Relaxed structures from a DFT study of SiH2(NEt2)2 adsorbed on fluorinated bixbyite Y2O3(111), with 3.1 bridging F per nm²

They can include metastable forms and reference structures, such as a clean host or a free molecule. Learned potentials proposed many of the starting structures, and made any amorphous part.

A slab (C8F12H22N2O66SiY48), relaxed in r2SCAN+rVV10 with the first 43 atoms held:
159
Lattice="14.9658 0 0 -7.4829 12.9608 0 0 0 33" pbc="T T F"
F 4.047 0.017 5.001
F 12.923 3.493 5
F 5.474 9.456 5.006
F 0.049 6.609 5.212
F -1.782 9.61 5.212
F 1.732 9.696 5.212
O 3.622 6.319 5.573
O -3.82 6.661 5.574
O 0.197 12.935 5.573
O 10.936 0.109 5.799
O 9.258 3.16 5.781
O 2.113 3.43 5.799
O 5.593 3.358 5.781
O 7.597 6.435 5.781
O 9.4 9.412 5.8
Y -1.974 5.538 6.064
Y 3.67 8.479 6.064
Y -1.698 11.896 6.064
Y 3.773 2.04 6.223
Y 7.346 2.067 6.154
Y 11.31 2.242 6.223
Y 9.499 5.325 6.154
Y 5.602 5.561 6.154
Y 7.366 8.671 6.223
Y 0 8.637 6.348
Y 1.764 5.469 6.401
Y -3.626 8.694 6.401
Y 1.86 11.75 6.401
Y 0.272 2.369 6.498
Y -5.563 11.536 6.499
Y 5.291 12.004 6.497
O 1.866 0.789 6.745
O 13.347 1.215 6.743
O 7.237 10.947 6.746
O 5.519 0.789 7.097
O 11.52 4.381 7.097
O -0.263 4.499 7.071
O 5.409 7.783 7.095
O 3.713 10.479 7.072
O -3.451 10.934 7.072
O -1.658 7.551 7.281
O 1.77 7.746 7.28
O -0.112 10.617 7.281
O 7.575 2.317 8.299
O 5.694 5.227 8.298
O 9.16 5.398 8.294
O 11.041 1.951 8.45
O 3.649 2.414 8.464
O 7.752 8.581 8.453
O 2.035 5.148 8.617
O -4.038 8.623 8.618
O 2.001 12.15 8.614
O 0.253 2.143 8.719
O -5.744 11.66 8.724
O 5.496 12.102 8.718
Y 2.117 0.925 9.087
Y 13.095 1.367 9.084
Y 7.228 10.651 9.092
Y 5.635 1.324 9.201
Y 10.993 4.218 9.182
Y 5.818 7.404 9.184
Y 0.002 4.326 9.296
Y 7.477 4.314 9.349
Y -3.727 10.782 9.319
Y 3.727 10.799 9.3
Y 9.151 1.233 9.437
Y 9.323 7.305 9.438
Y 3.97 4.416 9.459
Y 1.872 7.277 9.508
Y -2.115 7.704 9.51
Y 0.232 10.953 9.521
O -0.248 6.49 9.89
O 1.967 9.508 9.89
O -1.73 9.914 9.895
O 4.019 -0.001 10.019
O 12.941 3.484 9.987
O 5.469 9.455 9.987
O 7.228 0.074 10.182
O 11.306 6.217 10.162
O 3.93 6.676 10.17
O 5.781 3.218 10.376
O 9.286 3.407 10.362
O 7.372 6.324 10.368
O 13.181 0.888 11.308
O 1.641 1.075 11.328
O 7.591 10.972 11.313
O 9.611 0.872 11.522
O 0.273 4.144 11.521
O 9.421 7.856 11.51
O 3.756 11.116 11.521
O 3.438 4.247 11.552
O -3.99 10.639 11.581
O 1.635 7.423 11.811
O -1.867 7.841 11.857
O 0.225 10.695 11.86
Y -0.243 6.26 12.12
Y 2.173 9.603 12.119
Y -1.753 3.172 12.193
Y 5.608 9.845 12.192
Y -1.9 9.997 12.188
Y -3.984 12.89 12.206
Y 7.449 12.949 12.234
Y 7.743 0.013 12.42
Y 3.644 6.391 12.396
Y -3.788 6.593 12.395
Y 11.352 0.162 12.537
Y 9.399 3.097 12.509
Y 5.455 3.296 12.531
Y 7.612 6.568 12.516
Y 1.952 3.093 12.554
Y 9.162 9.693 12.561
O 7.41 2.224 12.831
O -2.1 5.21 12.8
O 4.007 8.535 12.817
O -1.888 12.348 12.823
O 9.379 5.288 12.879
O 5.694 5.469 12.88
O 3.782 1.943 13.036
O 11.38 2.319 13.064
O 7.264 8.668 13.053
F -0.062 2.025 13.385
F 5.746 11.893 13.391
F -5.816 11.982 13.383
F 1.941 5.182 13.586
F -4.156 8.511 13.634
F 2.122 12.104 13.585
H 0.176 8.459 13.748
H -3.447 11.653 14.344
H 0.57 10.83 14.513
Si -1.959 12.123 14.532
H -0.475 12.634 14.643
C 0.414 8.709 14.792
N -1.451 10.371 14.785
H 1.493 8.588 14.938
H 6.559 2.511 14.989
C -0.032 10.134 15.093
H 2.984 0.25 15.267
H -0.079 7.965 15.422
H -2.284 8.521 15.403
H -3.35 9.891 15.48
C -2.326 9.581 15.681
N 5.018 0.276 15.767
H 5.04 2.992 15.803
C 6.031 2.552 15.947
C 3.62 0.501 16.118
H 0.193 10.365 16.141
H 3.467 1.572 16.302
H 6.921 0.685 16.527
C 5.926 1.136 16.516
H 6.594 3.21 16.614
H -4.311 11.591 17.099
C -2.031 9.731 17.17
C -4.33 12.659 17.327
H -1.966 10.785 17.449
H -1.104 9.238 17.469
H 5.595 1.183 17.561
H -5.352 12.931 17.604
H -2.839 9.277 17.747
H -3.689 12.829 18.195

A slab (C8F12H22N2O66SiY48), relaxed in r2SCAN+rVV10 with the first 43 atoms held:
159
Lattice="14.9658 0 0 -7.4829 12.9608 0 0 0 33" pbc="T T F"
F 4.047 0.017 5.001
F 12.923 3.493 5
F 5.474 9.456 5.006
F 0.049 6.609 5.212
F -1.782 9.61 5.212
F 1.732 9.696 5.212
O 3.622 6.319 5.573
O -3.82 6.661 5.574
O 0.197 12.935 5.573
O 10.936 0.109 5.799
O 9.258 3.16 5.781
O 2.113 3.43 5.799
O 5.593 3.358 5.781
O 7.597 6.435 5.781
O 9.4 9.412 5.8
Y -1.974 5.538 6.064
Y 3.67 8.479 6.064
Y -1.698 11.896 6.064
Y 3.773 2.04 6.223
Y 7.346 2.067 6.154
Y 11.31 2.242 6.223
Y 9.499 5.325 6.154
Y 5.602 5.561 6.154
Y 7.366 8.671 6.223
Y 0 8.637 6.348
Y 1.764 5.469 6.401
Y -3.626 8.694 6.401
Y 1.86 11.75 6.401
Y 0.272 2.369 6.498
Y -5.563 11.536 6.499
Y 5.291 12.004 6.497
O 1.866 0.789 6.745
O 13.347 1.215 6.743
O 7.237 10.947 6.746
O 5.519 0.789 7.097
O 11.52 4.381 7.097
O -0.263 4.499 7.071
O 5.409 7.783 7.095
O 3.713 10.479 7.072
O -3.451 10.934 7.072
O -1.658 7.551 7.281
O 1.77 7.746 7.28
O -0.112 10.617 7.281
O 7.588 2.324 8.308
O 5.717 5.235 8.307
O 9.171 5.411 8.317
O 11.03 1.945 8.462
O 3.654 2.431 8.457
O 7.769 8.578 8.47
O 2.042 5.151 8.61
O -4.041 8.609 8.622
O 1.992 12.147 8.615
O 0.251 2.137 8.712
O -5.75 11.674 8.712
O 5.495 12.097 8.711
Y 2.121 0.934 9.09
Y 13.096 1.357 9.083
Y 7.237 10.656 9.09
Y 5.636 1.344 9.187
Y 10.988 4.216 9.201
Y 5.845 7.405 9.191
Y 0.007 4.318 9.285
Y -3.74 10.793 9.29
Y 3.727 10.794 9.283
Y 7.493 4.33 9.382
Y 9.143 1.219 9.457
Y 3.975 4.43 9.456
Y 1.873 7.287 9.498
Y 9.342 7.301 9.511
Y -2.111 7.683 9.512
Y 0.221 10.929 9.51
O -0.228 6.479 9.877
O 1.969 9.515 9.877
O -1.759 9.905 9.889
O 4.033 0.024 9.986
O 12.941 3.468 9.972
O 5.478 9.462 9.977
O 7.202 0.048 10.171
O 11.314 6.216 10.21
O 3.928 6.693 10.156
O 5.784 3.23 10.381
O 9.283 3.389 10.41
O 7.4 6.343 10.423
O 13.197 0.856 11.31
O 1.652 1.098 11.327
O 7.618 10.989 11.319
O 0.28 4.103 11.491
O 3.425 4.261 11.547
O -4.077 10.692 11.483
O 3.758 11.123 11.496
O 9.55 0.817 11.562
O 9.488 7.845 11.619
O 1.631 7.465 11.817
O 0.193 10.629 11.841
O -1.809 7.812 11.851
Y -0.193 6.224 12.109
Y 2.167 9.637 12.114
Y -1.997 10.029 12.135
Y -1.749 3.144 12.165
Y 5.603 9.877 12.17
Y -3.871 12.911 12.188
Y -7.476 12.956 12.248
Y 3.628 6.423 12.373
Y 0.082 12.866 12.395
Y 11.331 0.114 12.542
Y 9.356 2.906 12.544
Y 1.952 3.083 12.542
Y 5.445 3.334 12.523
Y -3.65 6.686 12.483
Y 7.568 6.657 12.625
Y 9.191 9.734 12.558
O -2.059 5.187 12.735
O 5.652 5.526 12.819
O 4.015 8.559 12.812
O -1.954 12.152 12.821
O 7.323 2.133 12.871
O 9.397 5.169 12.887
O 7.25 8.744 13.044
O 3.804 1.978 13.062
O 11.387 2.258 13.054
F -0.058 2.026 13.397
F 5.747 11.897 13.397
F -5.697 12.001 13.41
F 1.842 5.222 13.531
F -3.726 8.938 13.491
F 2.031 11.973 13.553
H 9.385 7.033 14.215
Si 9.43 5.443 14.568
H 7.258 3.701 14.848
H -1.882 7.552 14.818
H 11.629 3.773 14.912
H 9.445 3.908 14.864
H 5.692 7.517 14.984
N 7.776 5.689 15.19
N 11.057 5.754 15.193
H 5.919 4.734 15.33
H -2.035 4.832 15.379
C 6.973 4.508 15.531
C 11.881 4.598 15.579
H -4.275 7.754 15.615
H 8.102 7.679 15.684
C -2.173 7.431 15.868
C 7.476 6.856 16.038
C -3.619 6.961 15.977
C 6.019 7.299 16.003
H -1.473 6.736 16.335
H 5.349 6.55 16.431
H -2.061 8.4 16.357
H 5.905 8.213 16.59
C 7.139 4.009 16.96
C 11.702 4.155 17.025
H -3.86 6.809 17.038
H 6.572 3.087 17.104
H 7.771 6.664 17.079
H 12.28 3.247 17.211
H 8.19 3.799 17.171
H 10.652 3.936 17.231
H 6.781 4.734 17.692
H 12.037 4.91 17.738

A slab (C8F12H22N2O66SiY48), relaxed in r2SCAN+rVV10 with the first 43 atoms held:
159
Lattice="14.9658 0 0 -7.4829 12.9608 0 0 0 33" pbc="T T F"
F 4.047 0.017 5.001
F 12.923 3.493 5
F 5.474 9.456 5.006
F 0.049 6.609 5.212
F -1.782 9.61 5.212
F 1.732 9.696 5.212
O 3.622 6.319 5.573
O -3.82 6.661 5.574
O 0.197 12.935 5.573
O 10.936 0.109 5.799
O 9.258 3.16 5.781
O 2.113 3.43 5.799
O 5.593 3.358 5.781
O 7.597 6.435 5.781
O 9.4 9.412 5.8
Y -1.974 5.538 6.064
Y 3.67 8.479 6.064
Y -1.698 11.896 6.064
Y 3.773 2.04 6.223
Y 7.346 2.067 6.154
Y 11.31 2.242 6.223
Y 9.499 5.325 6.154
Y 5.602 5.561 6.154
Y 7.366 8.671 6.223
Y 0 8.637 6.348
Y 1.764 5.469 6.401
Y -3.626 8.694 6.401
Y 1.86 11.75 6.401
Y 0.272 2.369 6.498
Y -5.563 11.536 6.499
Y 5.291 12.004 6.497
O 1.866 0.789 6.745
O 13.347 1.215 6.743
O 7.237 10.947 6.746
O 5.519 0.789 7.097
O 11.52 4.381 7.097
O -0.263 4.499 7.071
O 5.409 7.783 7.095
O 3.713 10.479 7.072
O -3.451 10.934 7.072
O -1.658 7.551 7.281
O 1.77 7.746 7.28
O -0.112 10.617 7.281
O 7.574 2.32 8.298
O 5.689 5.231 8.299
O 9.158 5.398 8.292
O 11.043 1.95 8.452
O 3.649 2.415 8.466
O 7.748 8.583 8.453
O 2.034 5.151 8.618
O -4.041 8.621 8.614
O 2.002 12.152 8.614
O 0.257 2.142 8.72
O -5.741 11.661 8.725
O 5.497 12.102 8.719
Y 2.119 0.924 9.092
Y 13.098 1.366 9.085
Y 7.231 10.654 9.097
Y 5.636 1.329 9.199
Y 10.993 4.215 9.182
Y 5.812 7.408 9.186
Y 0.005 4.325 9.298
Y 7.476 4.317 9.347
Y -3.725 10.778 9.316
Y 3.728 10.8 9.302
Y 9.15 1.235 9.436
Y 9.318 7.306 9.435
Y 3.968 4.419 9.459
Y 1.866 7.28 9.512
Y -2.122 7.697 9.504
Y 0.236 10.958 9.517
O -0.249 6.49 9.891
O 1.971 9.504 9.891
O -1.723 9.906 9.879
O 12.945 3.484 9.985
O 5.471 9.46 9.99
O -3.456 12.958 10.025
O 7.223 0.081 10.185
O 11.297 6.214 10.156
O 3.919 6.681 10.176
O 5.783 3.223 10.375
O 9.282 3.408 10.361
O 7.367 6.327 10.367
O 13.199 0.888 11.31
O 1.654 1.07 11.333
O 7.599 10.977 11.321
O 9.61 0.875 11.518
O 0.281 4.148 11.526
O 9.418 7.859 11.505
O 3.753 11.121 11.524
O 3.443 4.247 11.551
O -3.986 10.627 11.571
O 1.613 7.436 11.848
O -1.886 7.832 11.842
O 0.235 10.711 11.832
Y -0.261 6.263 12.119
Y 2.17 9.607 12.123
Y -1.746 3.168 12.191
Y 5.61 9.85 12.195
Y -1.886 9.984 12.165
Y -3.959 12.881 12.207
Y 7.465 12.949 12.247
Y 7.741 0.017 12.423
Y 3.641 6.393 12.408
Y 11.163 6.583 12.393
Y 11.358 0.17 12.533
Y 9.398 3.094 12.508
Y 5.459 3.304 12.527
Y 7.608 6.575 12.516
Y 1.961 3.091 12.556
Y 9.171 9.691 12.568
O 7.406 2.221 12.837
O -2.111 5.204 12.786
O 4.01 8.537 12.809
O 9.367 5.284 12.875
O 5.691 5.477 12.883
O -1.881 12.306 12.871
O 3.8 1.937 13.027
O 11.383 2.324 13.056
O 7.266 8.674 13.054
F -0.052 2.028 13.388
F 5.75 11.898 13.394
F -5.774 11.99 13.393
F 1.978 5.162 13.604
F 2.13 12.16 13.602
F -4.207 8.467 13.668
H 0.722 10.733 14.314
H -3.322 11.313 14.328
H -1.79 7.524 14.451
H 0.497 8.998 14.596
Si -1.887 11.917 14.553
N -1.25 10.185 14.686
H -0.444 12.533 14.67
C 0.192 10.009 14.93
H 6.434 2.188 14.987
H 2.729 1.281 15.325
H -3.096 9.487 15.355
C -1.729 7.852 15.493
C -2.048 9.336 15.601
H 4.907 2.653 15.779
C 5.912 2.26 15.946
H -0.737 7.601 15.876
N -2.454 12.865 15.896
H -4.264 11.859 15.982
H -2.457 7.27 16.061
C 2.793 0.961 16.369
C 0.655 10.214 16.367
H 1.746 10.194 16.408
C -3.78 12.7 16.48
C 5.865 0.877 16.596
H 6.462 2.965 16.575
H -1.911 9.662 16.64
H 6.89 0.499 16.663
H 1.791 0.72 16.731
H 0.321 11.189 16.729
H 3.166 1.802 16.957
H 0.28 9.448 17.046
H -3.679 12.425 17.54
H 5.499 0.964 17.626

A slab (C8F12H22N2O66SiY48), relaxed in r2SCAN+rVV10 with the first 43 atoms held:
159
Lattice="14.9658 0 0 -7.4829 12.9608 0 0 0 33" pbc="T T F"
F 4.047 0.017 5.001
F 12.923 3.493 5
F 5.474 9.456 5.006
F 0.049 6.609 5.212
F -1.782 9.61 5.212
F 1.732 9.696 5.212
O 3.622 6.319 5.573
O -3.82 6.661 5.574
O 0.197 12.935 5.573
O 10.936 0.109 5.799
O 9.258 3.16 5.781
O 2.113 3.43 5.799
O 5.593 3.358 5.781
O 7.597 6.435 5.781
O 9.4 9.412 5.8
Y -1.974 5.538 6.064
Y 3.67 8.479 6.064
Y -1.698 11.896 6.064
Y 3.773 2.04 6.223
Y 7.346 2.067 6.154
Y 11.31 2.242 6.223
Y 9.499 5.325 6.154
Y 5.602 5.561 6.154
Y 7.366 8.671 6.223
Y 0 8.637 6.348
Y 1.764 5.469 6.401
Y -3.626 8.694 6.401
Y 1.86 11.75 6.401
Y 0.272 2.369 6.498
Y -5.563 11.536 6.499
Y 5.291 12.004 6.497
O 1.866 0.789 6.745
O 13.347 1.215 6.743
O 7.237 10.947 6.746
O 5.519 0.789 7.097
O 11.52 4.381 7.097
O -0.263 4.499 7.071
O 5.409 7.783 7.095
O 3.713 10.479 7.072
O -3.451 10.934 7.072
O -1.658 7.551 7.281
O 1.77 7.746 7.28
O -0.112 10.617 7.281
O 7.572 2.316 8.298
O 5.698 5.231 8.296
O 9.161 5.4 8.293
O 11.041 1.952 8.453
O 3.654 2.409 8.462
O 7.747 8.585 8.455
O 2.038 5.144 8.611
O -4.042 8.624 8.615
O 2.001 12.15 8.616
O 0.258 2.143 8.718
O -5.743 11.663 8.724
O 5.492 12.105 8.722
Y 2.122 0.927 9.09
Y 13.097 1.372 9.081
Y 7.229 10.654 9.098
Y 5.644 1.319 9.201
Y 10.992 4.218 9.185
Y 5.812 7.41 9.187
Y 0.009 4.323 9.296
Y 7.48 4.318 9.346
Y -3.735 10.781 9.314
Y 3.727 10.806 9.311
Y 9.145 1.235 9.44
Y 3.977 4.41 9.448
Y 9.319 7.308 9.439
Y 1.873 7.263 9.499
Y -2.126 7.699 9.499
Y 0.253 10.962 9.52
O -0.253 6.494 9.879
O 1.976 9.487 9.877
O -1.717 9.921 9.858
O -2.015 3.494 9.979
O 5.462 9.468 9.992
O -3.455 12.955 10.026
O 7.218 0.067 10.212
O 11.301 6.219 10.159
O 3.925 6.667 10.163
O 5.792 3.214 10.368
O 9.28 3.408 10.362
O 7.369 6.33 10.367
O 13.203 0.905 11.298
O 1.662 1.085 11.325
O 7.592 10.975 11.317
O 9.599 0.867 11.505
O 0.29 4.162 11.528
O 3.452 4.229 11.533
O 9.423 7.867 11.506
O -3.981 10.63 11.584
O 3.718 11.118 11.565
O 1.626 7.391 11.843
O -1.882 7.851 11.848
O 0.279 10.703 11.87
Y -0.277 6.272 12.1
Y 2.187 9.533 12.104
Y -1.873 10.019 12.112
Y -1.738 3.181 12.185
Y 5.616 9.857 12.199
Y -3.955 12.897 12.208
Y 7.465 12.958 12.227
Y 3.666 6.357 12.399
Y -3.803 6.592 12.408
Y 7.749 0.007 12.484
Y 11.357 0.202 12.531
Y 9.39 3.092 12.512
Y 5.476 3.286 12.52
Y 7.612 6.576 12.516
Y 1.971 3.093 12.558
Y 9.175 9.684 12.591
O -2.105 5.216 12.793
O 4.044 8.497 12.773
O 7.404 2.21 12.856
O 9.368 5.284 12.867
O 5.709 5.455 12.879
O -1.908 12.241 12.918
O 3.808 1.94 13.039
O 11.387 2.355 13.027
O 7.265 8.676 13.055
F -5.769 12.011 13.339
F -0.049 2.031 13.379
F 5.754 11.914 13.384
F 2.062 5.127 13.637
F -4.25 8.426 13.713
F 2.137 12.535 13.765
H -0.309 9.508 14.347
H -2.134 10.365 14.267
H 2.128 10.524 14.467
Si -1.873 11.912 14.625
H 1.907 8.761 14.831
H 5.922 0.407 14.96
C 1.666 9.787 15.133
C 0.156 10.004 15.206
H -5.944 10.692 15.236
N -0.252 11.406 15.196
H 3.868 1.009 15.371
N -3.457 11.903 15.408
H -3.541 9.835 15.527
H 2.412 0.187 15.89
C 3.506 0.183 15.985
H -0.236 9.466 16.082
H 2.157 9.941 16.095
C -3.93 10.69 16.08
H 1.484 12.194 16.09
H 7.545 0.252 16.152
C -5.443 10.55 16.198
C 0.402 12.181 16.255
H 9.275 9.555 16.573
H -5.881 11.281 16.88
H -3.511 10.618 17.097
C 3.895 0.433 17.438
H 4.981 0.493 17.531
C 0.097 11.688 17.667
H 3.471 1.376 17.788
H -0.981 11.633 17.834
H 0.516 10.698 17.86
H -3.944 12.605 18.104
H 0.523 12.37 18.406

The free adsorbate (C8H22N2Si), relaxed in r2SCAN+rVV10:
33
C8H22N2Si
Si -0.064 0.138 -1.334
H -1.245 -0.222 -2.167
H 1.03 0.693 -2.182
C -2.877 1.149 0.995
C -2.084 1.709 -0.181
N -0.7 1.262 -0.208
C 0.2 1.911 0.737
C 0.629 3.312 0.313
H -2.912 0.059 0.946
H -2.43 1.427 1.951
H -3.902 1.528 0.987
H -2.561 1.404 -1.115
H -2.126 2.806 -0.163
H -0.266 1.951 1.73
H 1.086 1.277 0.852
H -0.229 3.978 0.21
H 1.146 3.278 -0.648
H 1.303 3.751 1.051
C 0.17 -1.729 1.807
C -0.105 -2.034 0.339
N 0.672 -1.208 -0.577
C 2.028 -1.662 -0.843
C 2.108 -2.8 -1.854
H -0.116 -0.702 2.037
H 1.229 -1.849 2.043
H -0.396 -2.4 2.458
H 0.088 -3.094 0.135
H -1.17 -1.879 0.134
H 2.611 -0.814 -1.211
H 2.498 -1.972 0.099
H 1.522 -3.663 -1.532
H 1.721 -2.475 -2.821
H 3.14 -3.131 -1.989
